First-principles data

formula  symmetry  system  theory  remark  result
LaInO3 (lanthanum indate)  #185  (11-20)-oriented surface, terminated by InO2 over La2O2  r2SCAN  -  offset of occupied surface levels above the VB edge 0.33 eV; direction-averaged surface stress (tensile positive) 0.7 N/m
GeSi15  P-1  (21-1) surface, ending in GeSi15 over GeSi15  r2SCAN  -  direction-averaged surface stress (tensile positive) 0.4 N/m
Bi3In5S12  C2/m  S on In's site, site 2a at 0 0 0  r²SCAN with HSE06 band edges  -  ZPL position for electron capture by a center of charge 0 1.31 eV; Franck–Condon relaxation energy on electron trapping by the 0 charge state 0.29 eV; average phonon energy for electron capture in charge state 0 28 meV; classical ΔEb for nonradiative electron capture at charge 0 0.87 eV; PL band maximum ħω_max for radiative capture of a CBM electron in charge state 0 1.01 eV; PL FWHM (300 K, electron capture, initial charge 0) 0.30 eV
NiAs-type iron monoantimonide(10-10) surface  -  terminated by Sb over 2 Fe  r2SCAN  -  displacement of surface antimony atoms away from the middle of the slab -0.08 Å
NbO2 (niobium dioxide)  #88  one niobium and one oxygen atom with their lattice sites swapped, charge: 0  r2SCAN  ends as another defect, in which an exchanged atom lies far from the site that it was given  energy cost of swapping two nearby atoms 9.54 eV
Sr6CaZrB6O18(10-11) surface  #148  terminated by O over B, from the bulk band edges  r2SCAN  -  EA 1.96 eV
Rh4FeSi2(10-11) surface  #166  terminated by Rh over Si, Rh and Fe  r2SCAN  -  direction-averaged surface stress (tensile positive) 1.5 N/m
YBa2HO3  #129  O vacancy, 2c site (0.25, 0.25, 0.92), most favorable growth conditions for this defect  r²SCAN with HSE06 band edges  -  defect formation energy with EF halfway between the VBM and CBM -1.37 eV
6H-silicon carbide  -  Si vacancy, on the 2b lattice site, (x, y, z) = (1/3, 2/3, 0.17)  r²SCAN with HSE06 band edges  -  PL FWHM (300 K, electron capture, initial charge +2) 0.44 eV
GaAl3As4  P-43m  Eu on Ga's site  r²SCAN with HSE06 band edges  -  (0/−) CTL above the VBM 0.88 eV; (0/−) CTL below the CBM 1.02 eV
Sc4SeS2  R-3m  dilute Bi solute  r2SCAN  it replaces Se; with a chemical potential of -3.82 eV for the replaced atom  E_sol relative to the pure solute element -1.03 eV
skutterudite iridium triphosphide(310) surface  -  terminated by a half-occupied layer of Ir over P, from the bulk band edges  r2SCAN  -  EA 3.74 eV